vdW-DF-C09 gives BaGaGe in P-6m2 (remark: doubtful: it includes the strain energy of another functional's geometry) a formation energy referenced to the P6/mmm phases of BaGa2 and BaGe2 of -63.30 meV per atom.